| compound | space group | functional | E_f [eV per atom] |
|---|---|---|---|
| K3NbO2(O2)2 | Fmm2 | r2SCAN+rVV10 | -1.91 |